ZnCr2O4 (Fd-3m), -1.2% biaxial strain in the (001) plane by optB86b-vdW+U (remark: not the ground state; doubtful: it includes the strain energy of another functional's geometry) => strain energy per atom 6.018 meV/atom